Q: What does ωB97M-V//ωB97X-D3(BJ) give for gas-phase bond cleavage in BFI⁻ yielding BI + F⁻ (remark: not checked against measurements)?
A: The D(0 K) is 4.39 eV.